DFT results

Y$_7$Pt$_3$ in P6$_3$mc, neutral Y vacancy defect (Vac$_{Y}$) (site 3 of 3), supercell size: 40 atoms / HSE06 hybrid DFT / near-Fermi-level density of states (DOS, window half-width ≈ 0.4 eV): 1.007 states/eV per atom
PtCu5 in Cm, neutral Cu-on-Pt antisite, 36-atom cell / r2SCAN+SOC / near-Fermi-level density of states (DOS, window half-width ≈ 0.4 eV): 0.354 states/eV per atom
Ga8P4AsNSb2 in Cm / r2SCAN meta-GGA / near-Fermi-level density of states (DOS, window half-width ≈ 0.4 eV): 0.086 states/eV per atom / Ga$_4$P$_2$AsSb–Ga$_4$P$_2$NSb mixing energy (P3m1 endmembers as reference): -5.551 meV atom⁻¹
Zr3VMo2Ge4 in Amm2 / LAK / near-Fermi-level density of states (DOS, window half-width ≈ 0.4 eV): 0.506 states/eV per atom
BaCuSn in P-6m2 / DFT (PBEsol) / near-Fermi-level density of states (DOS, window half-width ≈ 0.4 eV): 0.731 states/eV per atom
Au$_5$Ag$_5$Al$_2$ in C2/m, Hg substituting for Al (Hg$_{Al}$), 1/6 substitution / DFT (PBEsol) / near-Fermi-level density of states (DOS, window half-width ≈ 0.4 eV): 0.274 states/eV per atom
ScTaFe$_4$ in F-43m, neutral N interstitial (N$_{i}$), supercell size: 24 atoms / r2SCAN meta-GGA / near-Fermi-level density of states (DOS, window half-width ≈ 0.4 eV): 0.572 states/eV per atom / spin polarization near the Fermi level: -3.31 % / cell spin magnetic moment: 28.96 μ_B / maximum atom-resolved spin moment: 2.527 μ_B
Hf$_2$ZrNbN$_4$ in Pmm2, Mo substituting for Nb (Mo$_{Nb}$), 1/4 substitution / DFT (PBEsol) / near-Fermi-level density of states (DOS, window half-width ≈ 0.4 eV): 0.348 states/eV per atom
Ni$_2$CuAgSn$_2$ in Amm2 / DFT-LDA / near-Fermi-level density of states (DOS, window half-width ≈ 0.4 eV): 0.526 states/eV per atom
MgNi$_2$Cu$_3$ in P6/mmm, Zn substituting for Mg (Zn$_{Mg}$), 1/6 substitution / HSE06 hybrid DFT / near-Fermi-level density of states (DOS, window half-width ≈ 0.4 eV): 0.313 states/eV per atom
MoTi2Al3 in Pm / DFT (PBEsol) / near-Fermi-level density of states (DOS, window half-width ≈ 0.4 eV): 0.763 states/eV per atom
ordered BaCu$_2$Sn$_{0.5}$Ge$_{1.5}$ in C222, Bi substituting for Ge (Bi$_{Ge}$) (4-fold site), 1/9 substitution / r2SCAN meta-GGA / near-Fermi-level density of states (DOS, window half-width ≈ 0.4 eV): 0.485 states/eV per atom
PtPd$_3$Te$_8$ in P-3m1, S substituting for Te (S$_{Te}$) (site 4 of 4), doped with 4.17% sulfur / v2-sregTM / near-Fermi-level density of states (DOS, window half-width ≈ 0.4 eV): 0.445 states/eV per atom
La$_2$PdCu$_3$Al$_4$ in C222, Li substituting for Cu (Li$_{Cu}$) (4-fold site), 1/9 substitution / HSE06 hybrid DFT / near-Fermi-level density of states (DOS, window half-width ≈ 0.4 eV): 0.549 states/eV per atom
NbW2Mo5 in I4/mmm, neutral Nb-on-W antisite, 32-atom cell / HSE06 hybrid DFT / near-Fermi-level density of states (DOS, window half-width ≈ 0.4 eV): 0.386 states/eV per atom
NbSi$_3$C$_4$ in Pm / HSE06 hybrid DFT / near-Fermi-level density of states (DOS, window half-width ≈ 0.4 eV): 0.123 states/eV per atom